orthorhombic Ni3 P2 Y1 (space group Pmmn) by r²SCAN → energy of formation -1.00 eV per atom
Ag3SbSe2S2 (space group C2) by r²SCAN+rVV10 → calculated least direct gap 0.52 eV
trigonal Bi1 In1 O6 Te1 (space group P-31c), neutral vacant O site (Va$_{\mathrm{O}}$), O-rich by r²SCAN → defect formation energy 2.77 eV
Al5C3N (space group P63mc), (10-10) surface by r²SCAN → ionization potential 4.14 eV
cubic Se1 Te3 Zn4 (space group P-43m), Ag interstitial (Ag$_{\mathrm{i}}$) by r²SCAN+rVV10 → volume that one added Ag atom takes up 20.4 Å³, change of the cell's net moment with one Ag atom added 0.00 μB
Cu2InAlSe3S (space group P1) by HSE → energy of formation -0.72 eV per atom
orthorhombic La1 Te4 Y2(023) slab (space group Cmcm) by r²SCAN+rVV10 → surface energy 0.59 J/m²
orthorhombic Ag2 Al1 Zn1 (space group Pmm2) by r²SCAN → volume 16.0 Å³ per atom
schafarzikite-type NiSb$_{2}$O$_{4}$ by HSE → calculated band gap 2.96 eV
Fe2O3 (space group Ia-3) by r²SCAN → bulk modulus 199 GPa [experimental value: Fe2O3 (hematite, R-3c): bulk modulus = 207 GPa]
Cr3Ge (space group Pm-3n) by r²SCAN → energy of formation 0.03 eV per atom
rhombohedral C2 Ta1 Th1 (space group R-3m) by r²SCAN → density 12.60 g/cm³, energy above competing phases 118 meV/atom, cohesive energy 7.76 eV/atom, states at Fermi level 0.33 per eV per atom
monoclinic La3 O3 Se1 (space group C2/m) by r²SCAN → density 6.03 g/cm³, energy above competing phases 64 meV/atom, cohesive energy 6.50 eV/atom
cubic Cu3 Sc1 (space group Pm-3m) by r²SCAN → energy of formation -0.02 eV per atom
rhombohedral In1 O2 Sn1 (space group R-3m), neutral vacant Sn site (Va$_{\mathrm{Sn}}$), Sn-rich by r²SCAN → defect formation energy 1.07 eV
triclinic Cu8 Ir8 O48 Sr15 V1 (space group P1) by r²SCAN+U (remark: the magnetic order is undecided) → net moment 0.04 μB per atom